DFT results

According to LDA, an ultrathin sheet of S₃TeW₂ (Cm, #8) (3 layers) (remark: doubtful: the gap is so narrow that the bands may be crossed or inverted) has a computed smallest direct gap of 0.204 eV.
At the HSE06 level, the Cu_Ag defect in AgInZr₂ (P4/mmm, #123) (1 in 8) (remark: doubtful: it includes the strain energy of another functional's geometry) shows a substitution energy of 0.05 eV.
At the HSE06 level, AsMo₂S₂(010) surface (P2₁/m, #11) (6.3 Å film) shows a computed band gap of 0.00 eV.
At the HSE06 level, the Sc_Hf defect (15-fold site) in As₄Hf₂Pd₄Ti (P1, #1) (1 in 6) (remark: doubtful: it includes the strain energy of another functional's geometry) shows a substitution energy of -0.46 eV.
At the SevenNet-0 (machine-learned potential) level, Co₅V₄ (I4/mmm, #139) shows a lowest optical phonon at the zone centre (negative if imaginary) of 107.9 cm⁻¹.
At the PBEsol level, the (100) surface of Zr4RhGa (I422) (16.6 Å film) shows a computed band gap of 0.00 eV.
According to rev-vdW-DF2, a sheet of CoTeI (P21/m) (1 layer) has a computed band gap of 0.70 eV.
According to rMS-RPBEl, CdSe₂Te₂Zn₃(11-20) surface (P3m1, #156) (4.2 Å film) has an ionization energy of 5.74 eV.
At the HSE06 level, Ca2LaTaN4 (Pmn21) shows a computed widest gap near the Fermi level of 3.198 eV and a computed gap between filled and empty levels of 3.198 eV.
At the r2SCAN level, the (101) surface of CoIn2 (I4/mcm) (8.4 Å film) shows a work function of 4.37 eV.
According to r2SCAN, LiSe₂Tl(110) surface (I-42d, #122) (4.2 Å film) has an ionization energy of 6.06 eV.
At the HSE06 level, Ge₂PtTi₆(10-10) surface (P-62m, #189) (12.4 Å film) (remark: doubtful: it includes the strain energy of another functional's geometry) shows a surface energy of 2.31 J/m².
According to PBEsol, CS₂SeY₄ (P2/m, #10) has a density of states within about 0.4 eV of the Fermi level of 0.279 states/eV per atom.
According to r2SCAN+D3(BJ)-ATM+SOC, the neutral V_Pd defect (10-fold site) in PPd₆Sn₂ (P31m, #157) (27-atom cell) has a density of states within about 0.4 eV of the Fermi level of 0.281 states/eV per atom.
At the HSE06 level, the neutral V_F defect in CoF₆Ir (R-3, #148) (32-atom cell) shows a net spin moment of the cell of 15 μB and a largest spin moment on one atom of 2.734 μB.
At the PBEsol level, Sn substituting for In in La2Ag4InGa3 (P-4m2) (1 in 4) shows a density of states within about 0.4 eV of the Fermi level of 0.587 states/eV per atom.
According to r2SCAN, the neutral V_Sb defect (site 3 of 4) in Al₇As₃Sb₄ (R3m, #160) (42-atom cell, from the pure elements) has a formation energy of 3.53 eV.
According to r2SCAN, CaIn₂Te₄ (I422, #97) has a volume of 34.7 Å³ per atom.
According to PBEsol, BaGdAuSe3 (Cmcm) has a computed widest gap near the Fermi level of 0.736 eV and a computed gap between filled and empty levels of 0.736 eV.
According to PBEsol+DMFT, inverse trirutile O₆V₂W has a largest lasting moment of a d shell in the paramagnet of 1.907 μB and a largest instantaneous moment of a d shell of 2.151 μB.
According to r2SCAN, Fe₅Ir₄(110) surface (I4/mmm, #139) (11.0 Å film) has a mean distance to the nearest neighbour of 2.578 Å, a distance between the film's outermost nuclei of 9.284 Å and a shortest distance between two atoms of 2.507 Å.
According to r2SCAN, CaO₈TeZr₂ (Cmmm, #65) has a formation energy of -2.80 eV per atom.
According to r2SCAN, Br₆MnRbV(11-20) surface (P312, #149) (13.3 Å film) has a largest spin moment on one atom of 4.602 μB.
At the HSE06 level, the Ca_Ta defect (site 2 of 2) in 6R-tantalum disulphide (R3m, #160) (1 in 8) shows a density of states within about 0.4 eV of the Fermi level of 0.292 states/eV per atom.